* lutecium (Lu) (space group P63/mmc), P = 4 GPa: PET-MAD-S 1.6 (machine-learned potential) (remark: without LO-TO splitting) highest zone-center phonon 122 cm⁻¹